We ran r2SCAN on neutral interstitial Tl (Tl_i) in sodium silver thallium fluoride (Na2AgTlF6) (R3) (30-atom cell) (remark: doubtful) and found that its net spin magnetic moment per cell is 0.125 μB and its highest spin magnetic moment among all atomic sites is 0.037 μB.
We ran r2SCAN on Cu incorporated on the Si sublattice (Cu_Si) (site 2 of 2) in alpha-SrSiO3 (1 in 6) and found that its net spin magnetic moment per cell is 3 μB and its highest spin magnetic moment among all atomic sites is 1.068 μB.
We ran PBEsol on the neutral Rb vacancy (V_Rb) in rubidium calcium chloride (RbCaCl3) (R3c) (30-atom cell) and found that its net spin magnetic moment per cell is 0.996 μB and its highest spin magnetic moment among all atomic sites is 0.123 μB.
We ran mBEEF on a neutral Cs vacancy (11-fold site) in Cs4BeP2 (R-3m) (28-atom cell) and found that its net spin magnetic moment per cell is 1 μB and its highest spin magnetic moment among all atomic sites is 0.059 μB.